Simulation summary

We ran HSE06 hybrid DFT on Ga4In2N2SbAs3 (space group P1) and found that its formation energy is -0.21 eV per atom.

We ran PET-OMAD-S+D3(BJ) (machine-learned potential) on Hf2Se4BrCl3 (space group P1) and found that its formation energy is -1.32 eV per atom.

We ran r2SCAN meta-GGA on Sc2PSb (space group P4/mmm) and found that its formation energy is -1.28 eV per atom.

We ran PET-OMat-S (machine-learned potential) on intermetallic La3Ni2Au2 (space group C2/m) and found that its formation energy is -0.64 eV per atom.

When IrCs2ClBr5 (space group I4mm) is calculated with r2SCAN meta-GGA, the formation energy is -1.32 eV per atom.

When intermetallic LaYAgMg (space group P4mm) is calculated with DFT-LDA (remark: doubtful: it includes the strain energy of another functional's geometry), the formation energy is -0.16 eV per atom.

When KLaGeF6 (space group P3) is calculated with HSE06 hybrid DFT, the formation energy is -3.27 eV per atom.

We ran DFT-LDA on Ti2BP (space group P6_3/mmc) and found that its formation energy is -0.90 eV per atom.

We ran r²SCAN-L on intermetallic Ni5Sn (space group Cmmm) (remark: doubtful: it includes the strain energy of another functional's geometry) and found that its formation energy is -0.06 eV per atom.

When SnHfSe3S (space group Cm) is calculated with HSE06+D3(BJ), the formation energy is -1.04 eV per atom.

When intermetallic Cr8MgGa (space group P-1) is calculated with DFT (PBEsol), the formation energy is 0.16 eV per atom.

We ran OFR2 on SrPtAs (strontium platinum arsenide) (space group P6_3/mmc) (remark: doubtful: it includes the strain energy of another functional's geometry) and found that its formation energy is -1.07 eV per atom.

When intermetallic Ba2SrNa (space group P4mm) is calculated with DFT-LDA, the formation energy is 0.03 eV per atom.

When intermetallic CuAg (space group Pmmn) is calculated with r2SCAN meta-GGA, the formation energy is 0.14 eV per atom.

We ran HSE06 hybrid DFT on TaCuAl (space group Imma) and found that its formation energy is -0.29 eV per atom.

We ran MACE-MPA-0 (machine-learned potential) on In2AlGaSe6 (space group P1) and found that its formation energy is -0.63 eV per atom.

We ran r2SCAN meta-GGA on Zn2HgTe3 (zinc mercury telluride) (space group I2_12_12_1) and found that its formation energy is -0.30 eV per atom.

We ran r2SCAN meta-GGA on intermetallic LaRh2Zn4 (space group I4/mmm) and found that its formation energy is -0.42 eV per atom.

When Co2LaSiGe (space group I4mm) is calculated with DFT-LDA (remark: doubtful: it includes the strain energy of another functional's geometry), the formation energy is -0.73 eV per atom.

We ran r²SCAN+rVV10 on CdZn4Se4Te (space group Imm2) and found that its formation energy is -0.73 eV per atom.

When La3YIn4S12 (lanthanum yttrium indium sulfide) (space group Pm) is calculated with MS0, the formation energy is -1.47 eV per atom.

When WTi2TaC4 (tungsten titanium tantalum carbide) (space group R3m) is calculated with optB88-vdW (remark: doubtful: it includes the strain energy of another functional's geometry), the formation energy is -0.66 eV per atom.

We ran BEEF-vdW on HfTi2C (hafnium titanium carbide) (space group Cmmm) and found that its formation energy is -0.45 eV per atom.

When Nb3Ge (niobium germanide) (space group Pm-3m) is calculated with r²SCAN+rVV10, the formation energy is -0.26 eV per atom.